DFT results

crystal	symmetry	case	functional	remark	result
gaseous SiF(NH3)	-	name: amminefluorosilicon	ωB97M-V without VV10//ωB97X-D3(BJ)	-	magnitude of the dipole moment 5.18 D
HF adsorption on Ge(100)-2×1 with a single H on each atom of every dimer	-	molecular adsorption, coverage 0.78 nm⁻²	HSE06-D3//r2SCAN+rVV10	not checked against measurements	ΔE$_{ads}$ (negative means binding) -0.20 eV
one additional H atom incorporated in an amorphous Ti$_{42}$Si$_{8}$N$_{50}$ matrix	-	mean over sampled cells, zero-point vibrations neglected	PBEsol on rescaled r2SCAN geometries	not checked against measurements; for H in metallic glasses such barriers are mostly above the measured ones; a learned potential made the glass	permeation activation energy (per atom, referenced to gas-phase H$_{2}$) 0.98 eV
aqueous [Cu(SO4)(H2O)3]⁻	-	roughly tetrahedral, singlet, ligand bound by 1 sulfuryl O; ligand, in any protonation state: sulfate	B3LYP-D4/C-PCM with no outer waters	-	max. harmonic vib. freq. 3822 cm-1
gas-phase reaction Ti2F8 → 2 TiF4	-	-	CCSD(T)//PBE0-D3(BJ)	not checked against measurements	enthalpy of dissociation at 298 K 47.5 kJ mol⁻¹
beta-Si3N4	P63/m	Cr on Si's site, charge -2, spin 2, about Cs symmetry, nucleus: Si with 4 N at 1.66 to 1.75 Å, 3.11 Å from the atom with the most spin, mean of 2 alike	DD-PBE0 on HSE06 geometries	the isotropic part lacks core polarization	isotropic part of the ²⁹Si hyperfine tensor -8.40 MHz; axial component b of the ²⁹Si hyperfine tensor (A∥ = a + 2b) -0.63 MHz
the aqueous cleavage of the Si-N bond of Si(NH2)3-N(SiH3)2 (a cluster model of silicon nitride) by water	-	3 further explicit waters, in pure water, associative path	r2SCAN-D4/SMD//B3LYP-D4	this method missed its lab check; probably overstates the barrier, as another protonated group would leave first; ωB97M-V's Si-N barriers are far below those from measured etch rates	Gibbs energy of activation at 25 °C taken as the largest increase from the reactants or any preceding minimum on or off the reaction path 86.3 kJ mol⁻¹; log₁₀(k$_{TST}$/s⁻¹) per bond (pure H₂O, 25 °C) -2.3
bare W(110)	-	reaction [C6H5N]H* + Mo(NtBu)2(NMe2)2 → [C6H5N]Mo(NtBu)2(NMe2)* + HNMe2 (Mo(NtBu)2(NMe2)2 = bis(tert-butylimido)bis(dimethylamido)molybdenum) at a full inhibitor layer of aniline (bound by aniline → C6H6N* + ½ H2; 2.0 per nm²), 1.48 nm² cell, gas at 10 Pa	transition-state theory on rev-vdW-DF2//r2SCAN+rVV10	not checked against measurements; from a constrained structure, not a true saddle; with estimated vibrations	E$_{a}$(from adsorbed state, 250 °C) in the Arrhenius rate law 0.21 eV; log10 of the rate constant from the adsorbed state in s⁻¹ at 250 °C 7.2; log10 of the rate constant of the reverse reaction in s⁻¹ at 250 °C 9.6; log10 of the reactive uptake coefficient at 250 °C -4.4